Ni2LiNaO3 (No. 19) by PBE+U -> largest local magnetic moment (spin contribution) 1.750 μB
PbSi4C4Sn (No. 156) by PET-MAD-S 1.6 (machine-learned potential) -> volume 14.8 Å³/atom
AlInO3 (No. 74), biaxial ε_∥ = -1%, (010) plane by PBE+D3(BJ) -> calculated lowest direct bandgap 1.896 eV
tetragonal barium metatitanate (No. 99), biaxial ε_∥ = -2.4%, (110) plane by DFT-r2SCAN (remark: doubtful) -> hole effective mass (harmonic mean over directions) 1.194 m0